Calculated properties

clean Co(0001), surface Co atom (bonded to 9 Co, and to Cl of the adsorbate; 0.1 Å above the adsorbate-free surface's top heavy atom; one of 9 alike) beside reacted PCl3 (split into P (on Co) and 3 × Cl (on Co)), surface concentration Γ = 1.19 nm⁻²; RPBE ΔSCF on r2SCAN+rVV10 geometries (remark: its lab check passed, but had no case like this; other products may be lower; about the mean of a spin-split line); Co 2p3/2 binding energy shift relative to the substrate peak -0.19 eV